Calculations on GeSi7 (space group R3, rhombohedral) (+2.25% shear, axes [1-100] and [0001]) with GFN1-xTB (tight binding) yield an electronic density of states near the Fermi level (within about 0.2 eV) of 0.121 states/eV per atom, an E(ε) − E(0) of 1.492 meV atom⁻¹ and a shear stress τ of 1.019 GPa. Calculations on GeCO4 (space group F-43m, cubic) with MS2 (remark: doubtful: it includes the strain energy of another functional's geometry) yield a formation energy from the elements of -0.98 eV/atom. Calculations on Pb5C3Ge2 (space group P3m1, trigonal) (0.5 GPa) with PBEsol yield an average volume per atom of 22.4 A^3/atom. With PW91, we obtain for K2Mg2PSb (space group P3m1, trigonal) (remark: doubtful: the gap is so narrow that the bands may be crossed or inverted) a theoretical band gap of 0.10 eV. With PBEsol, we obtain for a 2D slab of CuAlTe2 (in-plane uniaxial ε = +1.5%, ⊥ shortest lattice translation) an E_vac − E_CBM of 3.56 eV. Calculations on ScInN2 (space group P4/mmm) (+2.25% shear strain between [100] and [001]) with MACE-MPA-0 (machine-learned potential) yield a lowest zone-center optical phonon frequency (negative if imaginary) of 145.3 1/cm. With GLLB-SC, we obtain for KAgBrI (space group R3m, rhombohedral) (1.5 GPa) a harmonic mean of the directional hole effective masses of 0.884 m_0. Calculations on GaAl2InO6 (space group Cm) (+1% biaxial strain in the (001) plane) with HSE06@PBE yield a theoretical band gap of 3.76 eV.